LiNb(BO3)2 in R-3, temperature: 300, grain: 20 by Boltzmann equation in PET-MAD, on a structure that the potential relaxed and DFT didn't → mean ratio of phonon linewidth to phonon frequency at 300 K from the Boltzmann equation with MLIP force constants 17.9 %
LaCuTeS in P2_1/c by r²SCAN → D_calc 6.33 g/cm^3, E_hull (compound itself excluded from the hull) -10 meV atom⁻¹, atomisation energy per atom 4.77 eV per atom